Simulation summary

When a Si vacancy near the interface of SiO2 on 4H-SiC(11-20) (on the 4H-SiC side, 3.8 Å from interface 2, site with 4 C nearest neighbors) is calculated with HISS (remark: one site in one model; the same calculation in HSE06 missed its lab check), the Et − Ev (-1/-2), 4H-SiC is 2.73 eV and the Et − Ev (-2/-3), 4H-SiC is 3.26 eV.